Formula & Symmetry & Theory & Magnetic moment per atom [μB/atom] \\
\hline
AgRh & No. 221 & LDA+SOC & 0.4 \\
Mn$_{4}$CP & No. 97 & PBEsol & 0.5 \\